Computed values

When the (100) surface plane of rutile VO2 (film thickness 11.5 Å) is calculated with revPBE, the density of states N(E) averaged over approximately EF ± 0.2 eV is 0.459 states/eV per atom, the degree of spin polarisation around EF is 98.60 % and the maximum local spin moment is 0.957 μB. We ran DFT (PBE) on a thin film exposing the (10-10) face of SnCu (around 11 Å in thickness) (remark: doubtful) and found that its density of states N(E) averaged over approximately EF ± 0.2 eV is 0.468 states/eV per atom.